DFT results

PET-OMAD-S (machine-learned potential) run on Be1 Cd1 Hg1 S4 Zn1 (Cm, #8) finished: Hill-averaged shear modulus G_H = 27.06 GPa, modulus of elasticity (Hill average) = 71.87 GPa, Poisson's ratio (Voigt–Reuss–Hill average) = 0.328, isotropic aggregate V_P = 4.479 km s⁻¹, aggregate shear-wave velocity V_S = 2.267 km s⁻¹, Debye characteristic temperature from elastic data = 277.2 K
DFT-r2SCAN run on Cd2 Pb1 Se2 Te1 (P3m1, #156), keeping the Cd2HgSe2Te lattice finished: hole effective mass (harmonic mean over directions) = 0.505 m_0, median optical transition energy = 4.274 eV
DFT-PBEsol run on Al2 Cr1 Ni1 Rh4 (P4/mmm, #123) finished: computed E_g = 0.00 eV
WC run on Mg3YTe4 (Cmmm), +3% biaxial strain in the (001) plane finished: D(E) averaged from about 0.2 eV below to about 0.2 eV above E_F = 0.374 states/eV per atom